First-principles data

1. oxygen vacancy with incorporated nitrogen near the interface between amorphous HfO2 and the amorphous InGaZn4O7 beneath it, 1.0 Å from interface 1 on the amorphous HfO2 side: DFT-r2SCAN (remark: one site in one model; a metastable level in HSE06; the glass itself may hold the carrier; includes a wider rearrangement of the stack; the same calculation in HSE06 missed its lab check) Fermi level above the amorphous InGaZn4O7 VBM at which charge states +1 and 0 have equal formation energy 1.23 eV
2. Sn replacing Zn, plus added H, near the interface of an amorphous Al2O3 layer on amorphous InGaZn4O7, 6.8 Å from interface 1 on the amorphous InGaZn4O7 side: DFT-HSE06 (remark: one site in one model; the glass itself may hold the carrier; this method missed its lab check) Fermi level above the amorphous InGaZn4O7 VBM at which charge states +3 and +1 have equal formation energy 2.39 eV